Calculated properties

Compound, Case, Functional, Remark, Result
bixbyite yttrium sesquioxide, "F_O-Hᵢ, charge -1, spin 1/2, about C1 symmetry, nucleus: F with 4 Y at 2.35 to 2.46 Å and 1 H at 2.48 Å, part of the defect, 2.35 Å from the atom with the most spin", HSE06, in a test radical the isotropic part was over 25% off the all-electron value, ¹⁹F isotropic hyperfine interaction A_iso 9.48 MHz; anisotropic ¹⁹F hyperfine constant b (A∥ = a + 2b) 1.66 MHz
zircon-type hafnium(IV) silicate, "F_O-v_O, charge -2, spin 1/2, about Cs symmetry, nucleus: F with 2 Hf at 2.06 to 2.23 Å, part of the defect, 4.36 Å from the atom with the most spin", DD-PBE0 on HSE06 geometries, -, ¹⁹F isotropic hyperfine interaction A_iso -34.1 MHz; anisotropic ¹⁹F hyperfine constant b (A∥ = a + 2b) -3.28 MHz; net spin within the atom's Voronoi cell -0.001 electrons
sinoite (disilicon dinitride oxide), "B_Si-F_O, charge -1, spin 1/2, about C1 symmetry, nucleus: F with 1 Si at 1.69 Å, part of the defect, 1.69 Å from the atom with the most spin", DD-PBE0 on HSE06 geometries, this charge is never the stable one, ¹⁹F isotropic hyperfine interaction A_iso 626 MHz; anisotropic ¹⁹F hyperfine constant b (A∥ = a + 2b) 175 MHz; net spin within the atom's Voronoi cell 0.115 electrons